Relaxed structures from a DFT study of a Ga vacancy near the interface of SiO2 on GaN(1-100)

They can include metastable forms and reference structures, such as a clean host or a free molecule. Learned potentials proposed many of the starting structures, and made any amorphous part.

A periodic cell (Ga79H4N80O70Si35, charge -2, net moment 1 μB), relaxed in r2SCAN:
268
Lattice="12.7344 0 0 0 10.3688 0 -0.7418 0.9081 25.2844" pbc="T T T"
N 10.919 4.694 0.418
Ga 10.901 2.727 0.54
Ga 10.916 7.924 0.636
Ga 1.406 8.062 0.61
N 10.885 9.876 0.632
N 1.504 10.042 0.576
Ga 1.423 2.805 0.664
N 1.405 4.763 0.664
N 4.566 4.866 0.662
Ga 7.737 8.011 0.668
N 7.706 4.683 0.815
Ga 4.591 8.087 0.778
N 4.659 10.038 0.789
Ga 4.649 2.913 0.86
N 7.73 9.973 0.919
Ga 12.539 0.259 1.46
Ga 9.288 5.334 1.538
Ga 12.48 5.417 1.454
N 12.538 2.201 1.554
Ga 2.981 5.492 1.591
N 9.356 7.316 1.634
N 2.941 7.44 1.649
N 12.553 7.376 1.565
Ga 9.358 0.191 1.721
Ga 3.037 0.317 1.671
N 2.953 2.254 1.686
Ga 6.212 5.412 1.664
N 6.159 7.387 1.697
Ga 6.19 0.337 1.83
N 9.615 2.062 1.769
N 5.974 2.163 1.896
N 12.508 4.793 3.348
Ga 12.503 2.824 3.384
N 2.968 4.824 3.444
N 9.352 4.785 3.446
Ga 12.529 8.017 3.397
N 12.537 9.982 3.36
Ga 9.311 2.842 3.454
Ga 2.977 2.858 3.492
N 6.141 4.82 3.537
Ga 2.956 8.043 3.477
Ga 6.164 8.015 3.507
Ga 9.351 7.968 3.451
N 9.36 9.917 3.547
N 2.981 9.998 3.488
Ga 6.156 2.864 3.551
N 6.16 9.947 3.619
Ga 1.363 0.265 4.341
Ga 1.351 5.439 4.321
Ga 10.945 5.42 4.332
Ga 7.772 0.237 4.434
Ga 10.964 0.245 4.353
Ga 4.561 0.284 4.431
N 1.348 2.218 4.382
N 10.943 2.198 4.392
Ga 7.763 5.427 4.383
Ga 4.546 5.452 4.4
N 1.36 7.394 4.398
N 4.536 7.4 4.429
N 7.767 7.37 4.43
N 10.969 7.372 4.389
N 4.522 2.226 4.499
N 7.771 2.193 4.452
Ga 1.358 2.847 6.201
Ga 7.762 2.842 6.25
Ga 10.932 2.84 6.205
N 1.36 4.806 6.195
N 7.76 4.796 6.249
N 10.939 4.796 6.208
Ga 1.37 8.032 6.225
Ga 4.545 8.037 6.248
Ga 7.758 8.024 6.241
Ga 10.957 8.022 6.212
N 1.369 9.987 6.205
N 10.955 9.976 6.22
Ga 4.544 2.861 6.276
N 4.55 4.815 6.263
N 4.545 9.984 6.273
N 7.76 9.974 6.284
Ga 2.947 0.257 7.143
Ga 2.944 5.449 7.131
Ga 6.162 5.442 7.142
Ga 9.356 5.432 7.14
Ga 12.515 5.439 7.134
Ga -0.205 10.62 7.137
Ga 6.149 10.622 7.146
Ga 9.365 10.618 7.14
N 2.936 2.21 7.162
N 6.162 2.209 7.174
N 9.356 2.204 7.184
N 12.511 2.205 7.153
N -0.197 7.392 7.202
N 2.947 7.401 7.203
N 6.146 7.393 7.17
N 9.369 7.386 7.157
Ga -0.231 2.847 8.966
Ga 9.341 2.846 9.005
Ga 2.949 2.851 8.962
Ga 6.163 2.854 8.983
N -0.225 4.805 8.994
N 2.945 4.81 8.981
N 6.166 4.807 9
N 9.351 4.797 9.001
Ga -0.184 8.03 9.04
Ga 2.95 8.039 9.043
Ga 6.139 8.031 8.992
Ga 9.369 8.03 8.973
N -0.208 9.978 8.989
N 2.95 9.984 8.991
N 6.141 9.98 8.987
N 9.352 9.984 8.991
N 1.359 2.189 9.865
N 4.559 2.198 9.866
N 10.929 2.211 9.943
Ga 7.765 5.419 9.925
Ga 10.926 5.424 9.942
Ga 1.362 5.467 9.903
Ga 4.552 5.453 9.866
N 7.762 7.372 9.86
Ga 1.374 10.594 9.927
Ga 4.545 10.607 9.895
Ga 7.735 10.636 9.863
Ga 10.944 10.621 9.9
N 7.739 2.223 9.954
N 4.544 7.403 9.981
N 10.951 7.379 9.952
N 1.395 7.412 10.083
Ga 1.368 2.88 11.632
Ga 7.768 8.045 11.637
Ga 4.544 2.858 11.653
N 1.351 4.843 11.722
N 4.555 4.816 11.679
N 4.524 9.97 11.726
N 7.717 9.991 11.673
N 10.944 9.964 11.727
Ga 7.71 2.846 11.802
Ga 10.935 2.858 11.77
N 7.782 4.788 11.798
N 10.901 4.807 11.806
Ga 4.567 8.035 11.835
Ga 10.951 8.015 11.765
N 1.379 9.943 11.762
Ga 1.401 8.021 12.003
N 2.943 2.237 12.519
N -0.169 2.156 12.615
N 9.332 2.159 12.645
Ga 2.976 5.422 12.646
Ga 6.141 5.388 12.646
N 6.244 7.346 12.611
Ga 9.32 10.595 12.587
N 6.083 2.152 12.714
N 9.315 7.431 12.653
Ga -0.208 10.553 12.694
Ga 2.955 10.623 12.714
Ga 6.127 10.556 12.656
Ga -0.222 5.376 12.752
Ga 9.336 5.447 12.807
N -0.251 7.33 12.914
N 3.094 7.374 13.112
H 9.359 2.435 13.628
Si 0.029 2.767 14.244
Si 2.89 2.872 14.158
O 5.988 4.42 14.184
O 2.879 4.459 14.153
O 6.085 9.551 14.189
O 9.16 9.788 14.19
H 2.885 10.299 14.194
Si 5.755 2.845 14.316
O -0.201 4.348 14.262
Si 6.364 7.979 14.254
Si 9.212 8.192 14.254
O -0.23 9.621 14.277
Si 12.143 8.081 14.517
O 9.452 5.027 14.588
O 1.503 2.313 14.787
O 4.27 2.367 14.821
Si 3.621 7.474 14.886
O 7.822 7.615 14.893
O 10.596 7.763 14.948
O 11.645 1.919 15.048
O 5.206 7.09 14.954
O 6.68 2.148 15.407
O 3.657 8.909 15.686
O 2.849 6.432 15.849
O 0.152 7.379 15.763
Si 9.353 4.699 16.16
O 7.895 4.122 16.518
Si 11.354 2.269 16.596
O 10.381 3.528 16.597
Si 7.247 2.691 16.816
O 8.214 1.465 17.157
O 9.607 5.868 17.242
O 0.022 2.667 17.274
Si 3.883 9.147 17.293
O 10.742 1.005 17.387
Si 0.085 7.566 17.387
Si 2.78 6.392 17.482
O 0.391 9.142 17.597
O 2.784 10.277 17.676
O 1.234 6.559 17.931
O 6.234 2.946 18.028
O 3.62 7.689 17.966
O 5.286 9.599 17.984
Si 9.34 1.066 18.203
O 3.411 5.074 18.164
O 11.472 7.259 18.203
Si 1.433 9.954 18.516
Si 10.099 6.514 18.637
Si 0.423 2.47 18.828
O 9.012 10.013 18.81
O 0.801 0.93 19.101
O 1.645 3.429 19.099
O 8.921 7.501 19.124
O 9.412 2.238 19.315
O 4.146 2.808 19.426
Si 3.09 4.017 19.369
Si 5.735 2.548 19.511
Si 5.627 9.831 19.587
O 1.84 8.952 19.687
O 6.055 1 19.783
O 11.941 2.918 19.765
O 10.386 5.568 19.935
Si 8.546 8.883 19.852
O 6.928 8.96 20.043
Si 10.582 2.374 20.438
O 4.299 9.576 20.497
O 6.436 3.37 20.705
O 3.06 4.687 20.822
Si 2.935 8.74 20.847
O 10.873 0.878 20.934
O 3.398 7.218 20.888
O 8.137 5.285 21.223
O 9.43 9.063 21.207
O 5.452 5.699 21.297
Si 9.743 5.061 21.361
O 10.078 3.472 21.491
Si 6.681 4.683 21.631
Si 3.86 5.855 21.582
O 12.077 8.983 21.765
Si 10.716 9.885 21.801
O 2.077 9.1 22.151
O 10.396 5.765 22.69
Si 0.596 9.281 22.798
O 3.374 5.826 23.126
O 0.371 10.874 23.097
O 6.663 4.395 23.217
O 10.534 10.399 23.303
O 2.708 0.928 23.801
O 8.247 11.192 23.841
O 5.574 1.074 23.945
O 8.248 6.278 23.904
Si 9.834 6.399 24.108
O 5.648 6.543 24.062
Si 1.164 1.302 24.241
O 0.538 8.422 24.156
Si 9.8 1.06 24.288
O 10.305 2.581 24.324
O 0.824 2.858 24.339
O 10.292 7.908 24.335
Si 6.893 5.542 24.401
Si 4.077 6.58 24.384
Si 4.079 1.43 24.51
O 3.962 3.021 24.534
O 3.624 8.11 24.487
H 7.025 8.624 24.454
Si 7.006 1.453 24.697
H 0.699 6.022 24.987
O 7.394 2.936 25.114

A periodic cell (Ga79H4N80O70Si35, charge +1), relaxed in r2SCAN:
268
Lattice="12.7344 0 0 0 10.3688 0 -0.7418 0.9081 25.2844" pbc="T T T"
Ga 1.803 3.078 0.267
N 1.447 10.181 0.45
N 10.884 4.784 0.497
N 10.778 9.64 0.534
N 1.418 4.875 0.575
N 4.572 4.931 0.638
Ga 10.946 7.752 0.624
Ga 1.335 8.13 0.588
Ga 7.407 2.872 0.741
N 7.677 4.692 0.691
Ga 7.764 8.028 0.679
Ga 12.326 0.437 0.768
Ga 4.545 8.151 0.773
N 4.632 10.115 0.767
Ga 4.584 2.994 0.867
N 7.752 10.033 0.885
Ga 12.42 5.394 1.472
Ga 2.929 0.341 1.635
N 2.917 2.321 1.611
Ga 9.392 5.321 1.551
Ga 2.963 5.621 1.594
N 9.306 7.286 1.643
N 12.584 7.365 1.601
N 2.909 7.548 1.641
Ga 6.162 5.538 1.675
N 6.151 7.463 1.668
Ga 9.457 10.382 1.677
Ga 6.172 0.268 1.82
N 11.529 1.893 1.934
N 6.09 2.227 1.85
N 10.289 1.84 2
N 9.345 4.758 3.433
N 12.502 4.782 3.358
N 2.956 4.877 3.398
Ga 12.521 8.095 3.404
N 12.503 10.027 3.413
N 2.952 10.059 3.444
Ga 2.92 2.929 3.484
N 6.146 4.848 3.484
Ga 6.155 8.043 3.532
Ga 9.353 7.964 3.474
Ga 2.924 8.096 3.495
N 9.364 9.945 3.53
Ga 9.434 2.848 3.638
Ga 6.155 2.907 3.631
Ga 12.427 2.865 3.572
N 6.146 9.993 3.592
N 1.337 2.24 4.349
Ga 1.339 5.483 4.342
Ga 7.779 0.237 4.449
Ga 10.989 0.213 4.439
Ga 1.31 0.268 4.351
Ga 4.521 0.295 4.436
N 7.787 2.203 4.413
N 4.512 2.257 4.41
Ga 7.768 5.446 4.402
Ga 10.946 5.446 4.372
Ga 4.532 5.493 4.401
N 1.351 7.426 4.402
N 4.527 7.437 4.405
N 7.753 7.389 4.422
N 10.959 7.382 4.392
N 10.944 2.19 4.588
Ga 1.354 2.861 6.232
N 1.359 4.816 6.182
N 4.549 4.826 6.221
N 7.756 4.8 6.23
N 10.933 4.814 6.225
N 1.372 10.007 6.211
N 4.537 10.002 6.245
Ga 7.768 2.849 6.286
Ga 4.538 2.873 6.261
Ga 4.536 8.049 6.267
Ga 7.754 8.031 6.272
Ga 10.953 8.019 6.253
Ga 1.364 8.052 6.25
N 7.755 9.985 6.269
N 10.937 9.966 6.273
Ga 10.93 2.863 6.362
N 2.947 2.219 7.134
N 6.15 2.216 7.14
Ga 2.943 5.459 7.143
Ga 2.942 0.262 7.166
Ga 6.141 0.256 7.158
N -0.199 2.206 7.193
N 9.328 2.204 7.227
Ga 6.155 5.449 7.154
Ga 9.347 5.442 7.176
Ga 12.521 5.451 7.167
N -0.196 7.398 7.21
N 2.948 7.41 7.197
N 6.137 7.4 7.162
N 9.355 7.389 7.166
Ga -0.204 10.615 7.181
Ga 9.354 10.615 7.19
Ga -0.216 2.845 9.02
Ga 2.958 2.85 8.973
Ga 6.159 2.852 8.993
N -0.222 4.802 8.999
N 2.949 4.808 8.967
N 6.164 4.805 8.983
N 9.347 4.794 9.009
Ga 6.135 8.029 9.014
Ga 9.366 8.026 9.008
N -0.204 9.974 9.008
N 2.955 9.984 8.99
N 6.139 9.98 8.976
N 9.344 9.979 9.013
Ga 9.328 2.845 9.065
Ga -0.181 8.027 9.075
Ga 2.95 8.038 9.066
N 1.38 2.181 9.872
N 4.563 2.194 9.862
Ga 7.758 5.416 9.946
Ga 1.367 5.464 9.923
Ga 4.553 5.45 9.88
N 7.754 7.368 9.865
Ga 4.547 10.602 9.917
Ga 7.727 10.631 9.893
Ga 10.944 10.613 9.933
N 7.722 2.218 9.967
N 10.93 2.205 9.957
Ga 10.928 5.42 9.966
N 4.545 7.4 9.983
N 10.95 7.373 9.961
Ga 1.381 10.585 9.957
N 1.399 7.407 10.089
Ga 4.556 2.848 11.672
Ga 1.384 2.87 11.651
N 1.357 4.831 11.726
N 4.56 4.805 11.678
Ga 7.767 8.038 11.658
N 4.531 9.963 11.733
N 7.715 9.983 11.687
N 10.948 9.952 11.745
Ga 7.705 2.838 11.834
Ga 10.943 2.848 11.801
N 7.779 4.779 11.798
N 10.905 4.794 11.81
Ga 10.957 8.002 11.793
N 1.387 9.93 11.776
Ga 4.569 8.029 11.858
Ga 1.409 8.011 12.04
N 2.957 2.227 12.529
N -0.155 2.14 12.615
N 6.244 7.337 12.619
Ga 9.322 10.584 12.612
N 6.088 2.143 12.74
N 9.334 2.149 12.657
Ga 2.982 5.413 12.656
Ga 6.142 5.383 12.661
N 9.315 7.42 12.659
Ga -0.202 10.537 12.721
Ga 6.129 10.548 12.686
Ga 2.962 10.615 12.736
Ga -0.218 5.359 12.771
Ga 9.336 5.438 12.812
N -0.245 7.31 12.927
N 3.096 7.362 13.119
H 9.358 2.427 13.641
Si 2.9 2.867 14.172
O 5.99 4.418 14.191
O 2.883 4.453 14.159
O 6.084 9.535 14.206
O 9.157 9.772 14.206
H 2.9 10.281 14.212
Si 0.045 2.742 14.252
Si 5.757 2.847 14.347
O -0.21 4.319 14.269
Si 6.366 7.962 14.271
Si 9.212 8.176 14.271
O -0.21 9.591 14.29
Si 12.148 8.055 14.543
O 9.446 4.996 14.575
O 1.519 2.299 14.795
O 4.274 2.36 14.838
Si 3.626 7.455 14.904
O 7.824 7.593 14.902
O 11.692 1.848 15.043
O 5.207 7.066 14.957
O 10.597 7.742 14.955
O 6.666 2.17 15.461
O 3.666 8.895 15.689
O 0.144 7.348 15.793
O 2.857 6.419 15.873
Si 9.372 4.649 16.143
O 10.325 3.405 16.522
Si 11.364 2.21 16.578
O 7.897 4.149 16.553
Si 7.273 2.706 16.856
O 8.23 1.459 17.149
O 9.765 5.769 17.23
O -0.002 2.693 17.28
Si 3.901 9.146 17.29
O 10.776 0.947 17.388
Si 0.095 7.556 17.415
Si 2.794 6.393 17.507
O 0.407 9.135 17.597
O 2.807 10.281 17.675
O 1.252 6.56 17.966
O 3.637 7.696 17.984
O 5.308 9.607 17.976
O 6.321 2.962 18.125
Si 9.356 1.003 18.167
O 3.43 5.081 18.207
O 11.497 7.266 18.272
Si 1.446 9.967 18.496
Si 10.144 6.451 18.634
O 9.023 9.922 18.712
Si 0.42 2.479 18.823
O 8.881 7.378 19.03
O 0.813 0.942 19.081
O 1.635 3.444 19.131
O 9.415 2.133 19.33
O 4.149 2.761 19.402
Si 3.103 3.984 19.366
Si 5.737 2.517 19.552
Si 5.668 9.804 19.57
Si 8.566 8.781 19.737
O 1.847 8.99 19.697
O 6.071 0.974 19.84
O 11.939 2.888 19.789
O 10.411 5.538 19.977
O 6.965 8.918 20.013
Si 10.591 2.3 20.433
O 4.36 9.504 20.503
O 6.347 3.347 20.823
Si 2.961 8.734 20.811
O 10.906 0.809 20.946
O 3.141 4.609 20.857
O 3.318 7.177 20.874
O 9.527 8.904 21.053
O 8.156 5.241 21.238
O 5.486 5.779 21.284
Si 9.766 4.984 21.372
O 10.061 3.387 21.504
Si 3.879 5.85 21.534
Si 6.676 4.72 21.6
O -0.54 8.915 21.668
Si 10.779 9.736 21.663
O 2.168 9.122 22.162
Si 0.657 9.28 22.726
O 10.353 5.63 22.766
O 0.405 10.893 22.984
O 3.47 5.824 23.127
O 10.513 10.084 23.201
O 6.664 4.641 23.256
O 2.75 1.085 23.742
O 8.325 11.171 23.687
O 5.587 1 23.893
O 8.31 6.62 23.936
Si 1.172 1.356 24.096
O 0.874 2.951 24.147
O 5.648 6.883 24.091
O 0.592 8.498 24.141
Si 6.923 5.922 24.218
Si 9.925 6.376 24.162
Si 9.902 11.183 24.157
Si 4.056 6.693 24.345
O 10.555 7.834 24.314
O 10.858 2.082 24.419
H 7.069 8.819 24.443
Si 4.125 1.459 24.48
O 3.506 8.174 24.5
Si 7.061 1.269 24.556
O 4.219 3.065 24.596
O 7.516 2.79 24.885
H 0.609 6.279 24.959

A periodic cell (Ga79H4N80O70Si35, charge +2, net moment 1 μB), relaxed in r2SCAN:
268
Lattice="12.7344 0 0 0 10.3688 0 -0.7418 0.9081 25.2844" pbc="T T T"
Ga 1.824 3.077 0.263
N 1.452 10.181 0.444
N 10.888 4.863 0.459
N 7.679 4.704 0.649
N 1.426 4.879 0.565
N 4.572 4.94 0.622
Ga 1.356 8.142 0.587
N 10.77 9.645 0.552
Ga 12.332 0.439 0.74
Ga 7.392 2.875 0.7
Ga 10.946 7.787 0.726
Ga 7.754 8.051 0.677
Ga 4.548 8.165 0.772
N 4.635 10.127 0.755
Ga 4.588 3.001 0.864
N 7.756 10.05 0.869
Ga 12.504 5.425 1.51
Ga 2.935 0.348 1.635
N 2.927 2.327 1.608
Ga 9.325 5.363 1.575
Ga 2.981 5.63 1.599
N 12.598 7.373 1.623
N 2.913 7.555 1.644
Ga 6.152 5.549 1.664
N 9.302 7.295 1.656
N 6.157 7.474 1.661
Ga 9.449 10.413 1.682
Ga 6.173 0.281 1.814
N 6.101 2.241 1.839
N 11.544 1.913 1.896
N 10.301 1.867 1.975
N 9.357 4.766 3.418
N 12.514 4.785 3.352
N 2.968 4.884 3.394
Ga 12.542 8.113 3.437
N 12.516 10.04 3.41
N 2.964 10.068 3.44
Ga 2.937 2.935 3.49
N 6.159 4.859 3.468
Ga 9.358 7.985 3.503
Ga 2.937 8.107 3.503
Ga 6.163 8.055 3.535
N 9.373 9.961 3.526
Ga 6.17 2.916 3.627
Ga 9.445 2.854 3.642
Ga 12.449 2.863 3.576
N 6.158 10.005 3.583
Ga 11.003 0.223 4.443
Ga 1.327 0.277 4.359
Ga 4.534 0.304 4.439
N 1.355 2.249 4.351
N 7.801 2.214 4.407
N 4.529 2.266 4.405
Ga 1.361 5.49 4.359
Ga 4.545 5.502 4.404
Ga 7.771 5.457 4.408
Ga 10.959 5.458 4.379
N 1.367 7.432 4.409
N 4.539 7.445 4.402
N 7.76 7.398 4.423
N 10.97 7.393 4.393
Ga 7.785 0.249 4.456
N 10.96 2.2 4.577
Ga 1.372 2.866 6.245
N 1.374 4.821 6.184
N 4.564 4.832 6.216
N 7.775 4.807 6.223
N 10.95 4.82 6.217
N 1.388 10.014 6.212
N 4.553 10.01 6.243
Ga 4.556 2.879 6.265
Ga 7.786 2.856 6.293
Ga 7.767 8.04 6.283
Ga 10.969 8.029 6.268
Ga 1.382 8.06 6.266
Ga 4.551 8.057 6.273
N 7.772 9.994 6.268
N 10.954 9.975 6.271
Ga 10.95 2.868 6.365
N 2.966 2.226 7.136
N 6.168 2.223 7.136
Ga 2.96 0.268 7.174
Ga 6.157 0.264 7.164
N -0.183 2.213 7.197
N 9.349 2.212 7.225
Ga 9.366 5.45 7.18
Ga -0.198 5.457 7.178
Ga 2.961 5.465 7.151
Ga 6.17 5.457 7.154
N -0.18 7.404 7.213
N 2.966 7.415 7.199
N 6.152 7.407 7.16
N 9.37 7.395 7.165
Ga -0.186 10.621 7.19
Ga 9.371 10.623 7.196
Ga -0.194 2.849 9.034
Ga 2.98 2.855 8.983
Ga 6.181 2.858 8.996
N -0.203 4.806 9.005
N 2.968 4.812 8.969
N 6.183 4.81 8.973
N 9.371 4.801 9.005
Ga 6.153 8.037 9.02
Ga 9.386 8.033 9.015
N -0.183 9.979 9.012
N 2.974 9.989 8.992
N 6.159 9.987 8.976
N 9.368 9.987 9.014
Ga 9.355 2.851 9.073
Ga -0.161 8.032 9.087
Ga 2.97 8.043 9.076
N 1.404 2.185 9.883
N 4.587 2.2 9.864
Ga 7.776 5.424 9.937
Ga 1.387 5.467 9.934
Ga 4.576 5.457 9.88
N 7.773 7.376 9.862
Ga 4.567 10.608 9.923
Ga 7.749 10.638 9.896
Ga 10.968 10.62 9.944
N 7.747 2.224 9.961
N 10.955 2.213 9.972
Ga 10.947 5.423 9.979
N 4.565 7.406 9.985
N 10.968 7.377 9.964
Ga 1.402 10.588 9.968
N 1.419 7.41 10.092
Ga 1.418 2.868 11.669
Ga 4.589 2.854 11.678
N 1.379 4.829 11.736
N 4.589 4.811 11.672
Ga 7.787 8.049 11.658
N 4.553 9.97 11.736
N 7.74 9.992 11.688
Ga 7.739 2.846 11.831
Ga 10.977 2.849 11.829
N 7.795 4.786 11.774
N 10.921 4.797 11.826
Ga 10.977 8.01 11.798
N 1.413 9.935 11.785
N 10.976 9.961 11.753
Ga 4.591 8.036 11.866
Ga 1.43 8.015 12.052
N 2.996 2.234 12.546
N -0.113 2.143 12.649
Ga 3.011 5.419 12.647
N 6.267 7.348 12.621
Ga 9.346 10.591 12.617
N 6.127 2.149 12.734
N 9.361 2.157 12.67
Ga 6.17 5.394 12.658
N 9.333 7.434 12.656
Ga -0.173 10.539 12.742
Ga 2.99 10.621 12.749
Ga 6.154 10.555 12.687
Ga -0.196 5.356 12.783
Ga 9.335 5.455 12.796
N -0.227 7.305 12.921
N 3.115 7.361 13.12
H 9.365 2.43 13.658
Si 2.973 2.887 14.187
O 6.042 4.427 14.185
O 2.963 4.472 14.158
O 6.089 9.546 14.206
O 9.192 9.781 14.21
H 2.921 10.291 14.225
Si 0.114 2.749 14.289
Si 5.825 2.855 14.343
O -0.207 4.317 14.289
Si 6.383 7.975 14.275
Si 9.232 8.183 14.274
O -0.175 9.57 14.296
Si 12.168 8.039 14.54
O 9.241 5.085 14.569
O 1.596 2.353 14.841
O 4.346 2.369 14.848
Si 3.645 7.436 14.907
O 7.839 7.627 14.915
O 5.23 7.065 14.956
O 10.615 7.734 14.956
O 11.857 1.794 15.114
O 6.769 2.196 15.446
O 3.672 8.878 15.686
O 0.165 7.295 15.769
O 2.889 6.4 15.889
Si 9.246 4.609 16.097
O 10.049 3.21 16.153
Si 11.216 2.197 16.525
O 7.805 4.194 16.706
Si 7.19 2.721 16.917
O 10.634 0.87 17.227
O 9.868 5.601 17.207
Si 3.893 9.141 17.282
O 8.055 1.454 17.377
Si 0.109 7.505 17.389
O -0.431 2.92 17.47
Si 2.805 6.377 17.52
O 0.431 9.079 17.563
O 2.81 10.293 17.642
O 1.256 6.514 17.966
O 3.6 7.709 18.005
O 5.302 9.589 17.972
O 6.097 2.955 18.078
Si 9.334 0.982 18.178
O 3.45 5.077 18.244
O 11.498 7.227 18.237
Si 1.427 9.993 18.424
Si 10.153 6.397 18.569
O 9.089 9.924 18.816
O 0.708 0.979 18.852
Si 0.303 2.53 18.853
O 8.889 7.348 18.934
O 1.57 3.469 19.004
O 9.609 2.151 19.269
Si 3.027 3.974 19.366
Si 5.63 2.492 19.543
O 4.034 2.72 19.495
Si 5.662 9.78 19.563
Si 8.571 8.717 19.72
O 1.816 9.127 19.717
O 6.027 0.962 19.841
O 10.378 5.491 19.931
O 6.972 8.892 19.985
O 12.062 2.782 20.112
Si 10.603 2.259 20.533
O 4.367 9.456 20.51
O 6.302 3.344 20.78
O 3.217 7.171 20.828
Si 2.931 8.748 20.792
O 3.009 4.609 20.861
O 10.722 0.773 21.139
O 9.513 8.755 21.071
O 8.087 5.265 21.191
Si 9.687 4.956 21.292
O 5.389 5.758 21.258
O 9.949 3.372 21.513
Si 3.778 5.851 21.505
Si 6.604 4.721 21.551
O -0.564 8.893 21.68
Si 10.715 9.636 21.713
O 2.154 9.101 22.172
O 10.319 5.632 22.681
Si 0.646 9.267 22.725
O 0.386 10.878 22.989
O 3.412 5.853 23.113
O 6.634 4.654 23.217
O 10.441 9.857 23.295
O 2.744 1.105 23.73
O 8.326 11.15 23.671
O 5.59 1.01 23.881
O 8.278 6.636 23.879
Si 9.86 6.332 24.046
Si 1.164 1.356 24.084
O 5.619 6.902 24.058
O 0.549 8.488 24.146
Si 9.896 11.096 24.144
O 0.844 2.949 24.152
Si 6.881 5.934 24.175
O 10.874 1.988 24.34
Si 4.025 6.71 24.323
H 7.099 8.804 24.446
Si 7.066 1.278 24.533
Si 4.125 1.47 24.467
O 10.58 7.693 24.481
O 3.484 8.192 24.503
O 4.231 3.076 24.59
O 7.53 2.802 24.853
H 0.622 6.288 24.951
